{"formula": "gas-phase dissociative ionization e⁻ + disilazane → SiH3NHSiH2 + H⁺ + 2 e⁻", "xc": "B2GP-PLYP-D3(BJ)//ωB97X-D3(BJ)", "remark": "not checked against measurements", "reaction threshold energy from thermochemistry at 0 K [eV]": 17.36}
{"formula": "the gas-phase dissociative ionization e⁻ + ZrCl(OH)2 → Zr(OH)2 + Cl⁺ + 2 e⁻", "xc": "PBE0-D3(BJ)//ωB97X-D3(BJ)", "remark": "not checked against measurements; a ground state's spin is unsure", "reaction threshold energy from thermochemistry at 0 K [eV]": 18.38}
{"formula": "dissociative attachment process e + AlH2(PH3) → H + AlH(PH3)⁻ in the gas phase", "xc": "CCSD(T)//ωB97X-D3(BJ)", "remark": "not checked against measurements", "reaction threshold energy from thermochemistry at 0 K [eV]": 2.09}
{"formula": "dissociative attachment (e + CuCl → Cu⁻ + Cl, gas phase)", "xc": "r2SCAN-D4//ωB97X-D3(BJ)", "remark": "not checked against measurements", "reaction threshold energy from thermochemistry at 0 K [eV]": 2.52}
{"formula": "the gas-phase dissociative electron attachment e⁻ + Si(NMe2)3(OMe) → Si(NMe2)2(OMe) + NMe2⁻", "xc": "PBE0-D3(BJ)//ωB97X-D3(BJ)", "remark": "not checked against measurements", "reaction threshold energy from thermochemistry at 0 K [eV]": 3.65}
{"formula": "gas-phase dissociative ionization e⁻ + Mo(iPrCp)2H → Mo(iPrCp)H + iPrCp⁺ (rearranged) + 2 e⁻", "xc": "B2GP-PLYP-D3(BJ)//ωB97X-D3(BJ)", "remark": "not checked against measurements; a ground state's spin is unsure", "reaction threshold energy from thermochemistry at 0 K [eV]": 12.30}
{"formula": "gas-phase dissociative ionization e⁻ + benzotriazole → C6H4N3 (SMILES c1ccc2c(c1)[N]N=N2) + H⁺ + 2 e⁻", "xc": "r2SCAN-D4//ωB97X-D3(BJ)", "reaction threshold energy from thermochemistry at 0 K [eV]": 17.93}
{"formula": "gas-phase dissociative ionization e⁻ + Hf(MeCp)(NMe2)2 → Hf(NMe2)2 + MeCp⁺ + 2 e⁻", "xc": "PBE0-D3(BJ)//ωB97X-D3(BJ)", "remark": "not checked against measurements; a ground state's spin is unsure", "reaction threshold energy from thermochemistry at 0 K [eV]": 12.08}
{"formula": "BrF2 + F⁺ + 2e⁻ channel in the electron ionization of gas-phase BrF3", "xc": "r2SCAN-D4//ωB97X-D3(BJ)", "remark": "not checked against measurements", "reaction threshold energy from thermochemistry at 0 K [eV]": 19.85}
{"formula": "gas-phase DI process e⁻ + Ge(OH)3 → 2e⁻ + Ge(OH)2⁺ + OH", "xc": "ωB97M-V//ωB97X-D3(BJ)", "remark": "not checked against measurements", "reaction threshold energy from thermochemistry at 0 K [eV]": 11.71}
{"formula": "the gas-phase ion-pair formation e⁻ + AlBr2I → AlBr2⁺ + I⁻ + e⁻", "xc": "ωB97M-V//ωB97X-D3(BJ)", "remark": "not checked against measurements", "reaction threshold energy from thermochemistry at 0 K [eV]": 7.93}
{"formula": "BO + Cl⁺ + 2e⁻ channel in the electron ionization of gas-phase BOCl", "xc": "ωB97M-V//ωB97X-D3(BJ)", "remark": "not checked against measurements", "reaction threshold energy from thermochemistry at 0 K [eV]": 18.25}
{"formula": "gas-phase EI fragmentation FeOF2 + e⁻ → [FeOF]⁺ + F + 2e⁻", "xc": "r2SCAN-D4//ωB97X-D3(BJ)", "remark": "not checked against measurements; a ground state's spin is unsure", "reaction threshold energy from thermochemistry at 0 K [eV]": 14.38}
{"formula": "gas-phase DEA pathway of Fe(CO)(NO) with Fe(NO)⁻ as the ionic fragment and CO as the neutral fragment", "xc": "CCSD(T)//ωB97X-D3(BJ)", "remark": "not checked against measurements; some of this molecule's thresholds have a large triples correction", "reaction threshold energy from thermochemistry at 0 K [eV]": 0.10}
{"formula": "gas-phase EI fragmentation AsBr2 + e⁻ → [AsBr]⁺ + Br + 2e⁻", "xc": "PBE0-D3(BJ)//ωB97X-D3(BJ)", "remark": "not checked against measurements", "reaction threshold energy from thermochemistry at 0 K [eV]": 11.45}
{"formula": "gas-phase EI fragmentation NiO2 + e⁻ → [NiO]⁺ + O + 2e⁻", "xc": "B2GP-PLYP-D3(BJ)//ωB97X-D3(BJ)", "remark": "not checked against measurements; a ground state's spin is unsure", "reaction threshold energy from thermochemistry at 0 K [eV]": 11.59}